Simulation summary

| formula | symmetry | functional | ε_misfit on Ge(001) (best simple lattice match) [%] |
|---|---|---|---|
| rhombohedral Ca3MgHf3ZrO12 | R3, #146 | DFT-r2SCAN | 3.7 |